Computed values

Si6 Ta1 V1 Zr1 (P2); PET-OMAD-S (machine-learned potential); lowest optical phonon at the zone centre (negative if imaginary): 122.1 cm⁻¹
MnNbBr6 (P-31m); rev-vdW-DF2; largest spin moment on one atom: 4.108 μB
cubic ZrO2 (Fm-3m); DFT (PBEsol); hole mass (harmonic mean over directions): 0.704 m_e
Al1 As2 Ga2 Sb1 (Cm); PET-MAD-S 1.6 (machine-learned potential); volume: 25 Å³/atom